polar o-phase (Pca21) Hf0.5Zr0.5O2 (011) film with 8 layers of metal ions and vacuum on both sides, Ps along c, interleaved Hf and Zr atomic layers, double-sided H2O adsorption, 2 per side per 37 Å² cell by r²SCAN+rVV10 (remark: not checked against measurements; it may have no barrier to the lower form; only metastable) => polar displacement in the film's middle as a share of the bulk's (along the bulk's direction) 65 %, polar displacement of the cations relative to the anions in the film's middle (in-plane magnitude) 0.196 Å, polar displacement of the cations relative to the anions in the film's middle (toward the positive face) 0.069 Å
polar o-phase (Pca21) HfO2 (011) film with 8 layers of metal ions and vacuum on both sides, polarization along c, fluorine substituted for oxygen 2:1 on both surfaces, 3 O replaced per surface per 37 Å² cell by r²SCAN+rVV10 (remark: not checked against measurements) => polar displacement in the film's middle as a share of the bulk's (along the bulk's direction) 54 %, polar displacement of the cations relative to the anions in the film's middle (in-plane magnitude) 0.158 Å, polar displacement of the cations relative to the anions in the film's middle (toward the positive face) 0.060 Å
a free-standing (111) film of 5 cation layers cut from polar orthorhombic (Pca21) ZrO2, polar axis c, 1×2 cell, with 1 × (F⁻ added on the positive face and O replaced by F on the negative face) per 92 Å² cell by r²SCAN+rVV10 (remark: not checked against measurements) => polar displacement in the film's middle as a share of the bulk's (along the bulk's direction) 88 %, polar displacement of the cations relative to the anions in the film's middle (in-plane magnitude) 0.225 Å, polar displacement of the cations relative to the anions in the film's middle (toward the positive face) 0.124 Å